Computed values

compound	space group	system	method	W (frontier d-orbital bandwidth) [eV]	dominant hopping parameter t for the frontier d bands [eV]	spread in frontier d-orbital energies εd [eV]
KCuGaF6	P-421m	-	DFT-PBEsol	3.27	0.392	0.99
RbCu2F6	I41/amd	bands: r2scan	DFT (r2SCAN)	1.70	0.270	0.09
Sr2CoWO6	I4/m	bands: r2scan	DFT (r2SCAN)	3.06	0.146	2.02
Li3FeF6	P-31c	bands: r2scan	DFT (r2SCAN)	2.63	0.031	2.52
BaCoO2	P3121	-	DFT-PBEsol	1.98	0.391	0.51
rutile vanadium(IV) oxide	P42/mnm	-	DFT-PBEsol	5.92	0.521	3.26
monoclinic sodium manganese(III) oxide	-	-	DFT-PBEsol	2.10	0.285	0.71
CsAg2F5	I41md	bands: r2scan	DFT (r2SCAN)	1.74	0.229	0.60
KMnSbCl6	P312	-	DFT-PBEsol	0.84	0.041	0.69
MnB2O4	I-4	-	DFT-PBEsol	1.50	0.159	0.96